Calculated properties

ωB97M-V//r2SCAN+rVV10 gives the reaction O-H* + SiMe3(NC4H8) → O-SiMe2(NC4H8)* + CH4 (first ligand exchange) on amorphous SiO2 with an areal OH density of 4.1 groups/nm² (1.45 nm² supercell) (remark: r2SCAN+rVV10 missed its lab check on barriers; a barrierless path may exist; one patch of a glass that a learned potential made; the reference surface relaxed to a lower form) a ΔE‡ (from the adsorbed state) of 1.68 eV, a saddle-point energy relative to the separated reactants of 0.58 eV and a barrier for the back reaction of the adsorbed products of 2.53 eV. r2SCAN meta-GGA gives a Ga atom (bonded to 5 O and 1 H; to 5 O without the defect; 1.95 Å from the defect) at an O vacancy holding one H (charge -1; as H on metal; the missing O was bonded to 2 Ga and 2 Zn; nearest metals Zn at 2.0 Å, Ga at 2.0 Å, Zn at 2.0 Å, Ga at 2.4 Å and Zn at 3.3 Å) in amorphous InGaZnO4 (remark: not checked against measurements; a learned potential made the glass; metals trap two of the electrons, and in HSE06 such forms are almost never as stable as charge +1; without the cell's charged background, about 0.2 eV higher per unit of positive charge; with the core hole its sign may differ) an initial-state Ga 1s core-level shift (CLS) from the mean Ga binding energy in the defect-free film of -0.02 eV and an initial-state chemical shift of the Ga 1s XPS binding energy from the same atom's defect-free value of -0.15 eV.